DFT results

- potassium strontium indium chloride KSrInCl₆ in P-31c, no. 163: r²SCAN+rVV10 K 3p electron count per atom (filled states) 6.0, normalized first moment of the occupied K 3p projected density of states about the VBM -10.83 eV, In 5s electron count per atom (filled states) 0.8, normalized first moment of the occupied In 5s projected density of states about the VBM -5.62 eV, In 5p electron count per atom (filled states) 1.4, Cl 3p electron count per atom (filled states) 5.6
- In-Ga compound InGa₃ in Cmcm, no. 63: r²SCAN Ga 4p electron count per atom (filled states) 1.9, centre of gravity of the occupied Ga 4p states with respect to the Fermi energy -3.99 eV
- ytterbium gold indium germanide Yb₃AuIn₃Ge₂ in P-62m, no. 189: r²SCAN Yb 5d electron count per atom (filled states) 1.8, centre of gravity of the occupied Yb 5d states with respect to the Fermi energy -3.81 eV, Yb 4f electron count per atom (filled states) 13.8, centre of gravity of the occupied Yb 4f states with respect to the Fermi energy -0.35 eV, Au 5d electron count per atom (filled states) 9.5, centre of gravity of the occupied Au 5d states with respect to the Fermi energy -5.50 eV
- Y-Th-Pd compound YThPd₆ in P4/mmm, no. 123: r²SCAN Y 4d electron count per atom (filled states) 2.0, centre of gravity of the occupied Y 4d states with respect to the Fermi energy -2.98 eV, Th 6d electron count per atom (filled states) 2.7, centre of gravity of the occupied Th 6d states with respect to the Fermi energy -3.47 eV, Th 5f electron count per atom (filled states) 0.7, centre of gravity of the occupied Th 5f states with respect to the Fermi energy -2.93 eV
- strontium silver germanide SrAgGe₂ in Pnma, no. 62: r²SCAN Ag 4d electron count per atom (filled states) 9.8, centre of gravity of the occupied Ag 4d states with respect to the Fermi energy -5.09 eV, Ge 4s electron count per atom (filled states) 1.5, centre of gravity of the occupied Ge 4s states with respect to the Fermi energy -8.63 eV, Ge 4p electron count per atom (filled states) 3.3, centre of gravity of the occupied Ge 4p states with respect to the Fermi energy -2.87 eV
- TiCo6Ge6 in P6/mmm: r²SCAN Ti 3d electron count per atom (filled states) 3.0, centre of gravity of the occupied Ti 3d states with respect to the Fermi energy -2.22 eV, Co 3d electron count per atom (filled states) 8.0, centre of gravity of the occupied Co 3d states with respect to the Fermi energy -1.92 eV, Ge 4s electron count per atom (filled states) 1.4, centre of gravity of the occupied Ge 4s states with respect to the Fermi energy -9.42 eV
- scandium titanium phosphide ScTi₂P in Cmcm, no. 63: r²SCAN Sc 3d electron count per atom (filled states) 1.9, centre of gravity of the occupied Sc 3d states with respect to the Fermi energy -1.37 eV, Ti 3d electron count per atom (filled states) 3.0, centre of gravity of the occupied Ti 3d states with respect to the Fermi energy -1.32 eV, P 3p electron count per atom (filled states) 3.9, centre of gravity of the occupied P 3p states with respect to the Fermi energy -4.08 eV
- lanthanum nickel rhodium germanide La₂NiRhGe₄ in Amm2, no. 38: r²SCAN Rh 4d electron count per atom (filled states) 8.4, centre of gravity of the occupied Rh 4d states with respect to the Fermi energy -2.79 eV, Ge 4s electron count per atom (filled states) 1.4, centre of gravity of the occupied Ge 4s states with respect to the Fermi energy -8.81 eV, Ge 4p electron count per atom (filled states) 2.8, centre of gravity of the occupied Ge 4p states with respect to the Fermi energy -3.03 eV
- C₂₈H₂₈Cl₆Fe₂N₄O₂S₂ in P-1, no. 2: r²SCAN+rVV10 Cl 3p electron count per atom (filled states) 5.1, normalized first moment of the occupied Cl 3p projected density of states about the VBM -4.09 eV
- AgNbS3 in P-1: r²SCAN+rVV10 Ag 4d electron count per atom (filled states) 9.8, normalized first moment of the occupied Ag 4d projected density of states about the VBM -3.94 eV, Nb 4d electron count per atom (filled states) 3.9, S 3p electron count per atom (filled states) 4.5, normalized first moment of the occupied S 3p projected density of states about the VBM -3.28 eV
- C₁₁H₁₃CrNO₅S in P-1, no. 2: r²SCAN+rVV10 N 2p electron count per atom (filled states) 3.5, normalized first moment of the occupied N 2p projected density of states about the VBM -6.59 eV, H 1s electron count per atom (filled states) 0.6, normalized first moment of the occupied H 1s projected density of states about the VBM -6.33 eV, Cr 3d electron count per atom (filled states) 5.4, normalized first moment of the occupied Cr 3d projected density of states about the VBM -1.62 eV
- lanthanum copper rhodium oxide La₂CuRhO₆ in P-1, no. 2: r²SCAN+U Rh 4d electron count per atom (filled states) 7.0, centre of gravity of the occupied Rh 4d states with respect to the Fermi energy -3.38 eV, O 2p electron count per atom (filled states) 4.9, centre of gravity of the occupied O 2p states with respect to the Fermi energy -3.29 eV
- ZnIn₂Po₄ in I-4, no. 82: r²SCAN+rVV10 Zn 3d electron count per atom (filled states) 10, normalized first moment of the occupied Zn 3d projected density of states about the VBM -7.04 eV, In 5s electron count per atom (filled states) 1.2, normalized first moment of the occupied In 5s projected density of states about the VBM -5.55 eV, In 5p electron count per atom (filled states) 1.7, normalized first moment of the occupied In 5p projected density of states about the VBM -4.00 eV
- Pd₂PTe₂ in P6₃/mmc, no. 194: r²SCAN+rVV10 P 3p electron count per atom (filled states) 3.5, centre of gravity of the occupied P 3p states with respect to the Fermi energy -3.78 eV, Pd 4d electron count per atom (filled states) 9.1, centre of gravity of the occupied Pd 4d states with respect to the Fermi energy -3.83 eV, Te 5s electron count per atom (filled states) 1.9, centre of gravity of the occupied Te 5s states with respect to the Fermi energy -11.73 eV
- indium zirconium telluride InZrTe₂ in P-3m1, no. 164: r²SCAN+rVV10 In 5s electron count per atom (filled states) 1.8, centre of gravity of the occupied In 5s states with respect to the Fermi energy -4.23 eV, In 5p electron count per atom (filled states) 1.2, Zr 4d electron count per atom (filled states) 3.0, centre of gravity of the occupied Zr 4d states with respect to the Fermi energy -2.80 eV, Te 5s electron count per atom (filled states) 1.7
- Mg2V4O9 in C2/c: r²SCAN+U V 3d electron count per atom (filled states) 3.0, centre of gravity of the occupied V 3d states with respect to the Fermi energy -3.47 eV, O 2p electron count per atom (filled states) 5.1, centre of gravity of the occupied O 2p states with respect to the Fermi energy -4.66 eV